Calculated properties

Q: What does r²SCAN give for Cu5Ge (space group R32, No. 155) (+2.4% (0001) biaxial strain)?
A: The lowest zone-center optical phonon frequency (negative if imaginary) is 106.7 1/cm.

Q: What does GGA-PBEsol give for Ca2OPo (space group P4/nmm, No. 129) (remark: doubtful)?
A: The directionally averaged hole effective mass (harmonic mean) is 0.565 mₑ.